Calculated properties

| Crystal | Case | Method | Remark | eQV_zz/h at the ⁷⁵As nucleus [MHz] | Voronoi spin population of the atom [electrons] |
|---|---|---|---|---|---|
| ZB GaAs | N-Sn pair (N_As–Sn_Ga), charge 0, spin 1/2, about C3v symmetry, nucleus: As with 4 Ga at 2.46 Å, 8.27 Å from the atom with the most spin, mean of 3 alike | DD-PBE0 on HSE06 geometries | a mean over unlike nuclei or directions | 4.17 | 0.017 |